First-principles data

formula	system	method	remark	result
gaseous CuF(hfac)	name: fluoro(hexafluoroacetylacetonato)copper	binary-encounter-Bethe (BEB) theory on G0W0 levels//ωB97X-D3(BJ)	not checked against measurements	maximum of the total ionization cross section σ_ion(E) for electron collisions 21.3 Å²; incident electron energy at maximum ionization cross section 116 eV
gaseous nBuNH2	name: butylamine	binary-encounter-Bethe (BEB) theory on G0W0 levels//ωB97X-D3(BJ)	this method missed its lab check	maximum of the total ionization cross section σ_ion(E) for electron collisions 14.5 Å²
gaseous Cr(CO)5(SMe2)	name: pentacarbonyl(dimethyl sulfide)chromium	binary-encounter-Bethe (BEB) theory on G0W0 levels//ωB97X-D3(BJ)	not checked against measurements	maximum of the total ionization cross section σ_ion(E) for electron collisions 29.6 Å²; incident electron energy at maximum ionization cross section 85 eV
gaseous RuFCl2	name: dichlorofluororuthenium	binary-encounter-Bethe (BEB) theory on G0W0 levels//ωB97X-D3(BJ)	not checked against measurements	maximum of the total ionization cross section σ_ion(E) for electron collisions 12.9 Å²; incident electron energy at maximum ionization cross section 80 eV
gaseous ReOBr	name: bromooxorhenium	binary-encounter-Bethe (BEB) theory on G0W0 levels//ωB97X-D3(BJ)	not checked against measurements	maximum of the total ionization cross section σ_ion(E) for electron collisions 11.3 Å²; incident electron energy at maximum ionization cross section 70 eV
gaseous Ti(O)H	name: hydridooxotitanium	binary-encounter-Bethe (BEB) theory on G0W0 levels//ωB97X-D3(BJ)	not checked against measurements	maximum of the total ionization cross section σ_ion(E) for electron collisions 6.70 Å²; incident electron energy at maximum ionization cross section 76 eV
gaseous GeBrI3	name: bromotriiodogermane	binary-encounter-Bethe (BEB) theory on G0W0 levels//ωB97X-D3(BJ)	this method missed its lab check	maximum of the total ionization cross section σ_ion(E) for electron collisions 24.0 Å²
gaseous GeH3I	name: iodogermane	binary-encounter-Bethe (BEB) theory on G0W0 levels//ωB97X-D3(BJ)	this method missed its lab check	maximum of the total ionization cross section σ_ion(E) for electron collisions 10.5 Å²
gaseous HfCl3(OPh)	name: trichloro(phenoxo)hafnium	binary-encounter-Bethe (BEB) theory on G0W0 levels//ωB97X-D3(BJ)	not checked against measurements	maximum of the total ionization cross section σ_ion(E) for electron collisions 28.9 Å²; incident electron energy at maximum ionization cross section 72 eV
gaseous Y(iPr-fmd)2	name: bis(N,N'-diisopropylformamidinato)yttrium	binary-encounter-Bethe (BEB) theory on G0W0 levels//ωB97X-D3(BJ)	not checked against measurements	maximum of the total ionization cross section σ_ion(E) for electron collisions 55.3 Å²; incident electron energy at maximum ionization cross section 71 eV
gaseous CH2Br2	name: dibromomethane	binary-encounter-Bethe (BEB) theory on G0W0 levels//ωB97X-D3(BJ)	this method missed its lab check	maximum of the total ionization cross section σ_ion(E) for electron collisions 11.3 Å²
gaseous Y(OH)2	name: dihydroxoyttrium	binary-encounter-Bethe (BEB) theory on G0W0 levels//ωB97X-D3(BJ)	not checked against measurements	maximum of the total ionization cross section σ_ion(E) for electron collisions 9.75 Å²; incident electron energy at maximum ionization cross section 71 eV
gaseous BBr2(SH)	name: dibromo(sulfanyl)borane	binary-encounter-Bethe (BEB) theory on Hartree-Fock orbitals with an ωB97M-V threshold	this method missed its lab check	maximum of the total ionization cross section σ_ion(E) for electron collisions 13.0 Å²
gaseous YBr2	name: yttrium dibromide	binary-encounter-Bethe (BEB) theory on G0W0 levels//ωB97X-D3(BJ)	not checked against measurements	maximum of the total ionization cross section σ_ion(E) for electron collisions 14.2 Å²; incident electron energy at maximum ionization cross section 56 eV
gaseous AsHMe2	name: dimethylarsine	binary-encounter-Bethe (BEB) theory on G0W0 levels//ωB97X-D3(BJ)	this method missed its lab check	maximum of the total ionization cross section σ_ion(E) for electron collisions 11.2 Å²
gaseous Si(CH2Ph)(OMe)3	name: (benzyl)trimethoxysilane	binary-encounter-Bethe (BEB) theory on Hartree-Fock orbitals with an ωB97M-V threshold	this method missed its lab check	maximum of the total ionization cross section σ_ion(E) for electron collisions 29.5 Å²
gaseous iPrCp	name: isopropylcyclopentadienyl radical	binary-encounter-Bethe (BEB) theory on G0W0 levels//ωB97X-D3(BJ)	this method missed its lab check	maximum of the total ionization cross section σ_ion(E) for electron collisions 20.8 Å²
gaseous Ga(NH2)(NHtBu)2	name: amidobis(tert-butylamido)gallium	binary-encounter-Bethe (BEB) theory on G0W0 levels//ωB97X-D3(BJ)	this method missed its lab check	maximum of the total ionization cross section σ_ion(E) for electron collisions 34.6 Å²
gaseous Ti(NMe2)2(OH)2	name: bis(dimethylamido)dihydroxotitanium	binary-encounter-Bethe (BEB) theory on G0W0 levels//ωB97X-D3(BJ)	not checked against measurements	maximum of the total ionization cross section σ_ion(E) for electron collisions 25.7 Å²; incident electron energy at maximum ionization cross section 78 eV
gaseous TaCl4(hfac)	name: tetrachloro(hexafluoroacetylacetonato)tantalum	binary-encounter-Bethe (BEB) theory on G0W0 levels//ωB97X-D3(BJ)	not checked against measurements	maximum of the total ionization cross section σ_ion(E) for electron collisions 34.4 Å²; incident electron energy at maximum ionization cross section 88 eV
gaseous AlF3(C2H4)	name: (ethylene)trifluoroaluminium	binary-encounter-Bethe (BEB) theory on G0W0 levels//ωB97X-D3(BJ)	this method missed its lab check	maximum of the total ionization cross section σ_ion(E) for electron collisions 10.5 Å²
gaseous SnMe3(O2CH)	name: (formato)trimethyltin	binary-encounter-Bethe (BEB) theory on G0W0 levels//ωB97X-D3(BJ)	this method missed its lab check	maximum of the total ionization cross section σ_ion(E) for electron collisions 18.6 Å²
gaseous Al(vinyl)2	name: divinylaluminium	binary-encounter-Bethe (BEB) theory on G0W0 levels//ωB97X-D3(BJ)	this method missed its lab check	maximum of the total ionization cross section σ_ion(E) for electron collisions 14.3 Å²
gaseous SiF2Cl	name: chlorodifluorosilyl radical	binary-encounter-Bethe (BEB) theory on G0W0 levels//ωB97X-D3(BJ)	this method missed its lab check	maximum of the total ionization cross section σ_ion(E) for electron collisions 7.86 Å²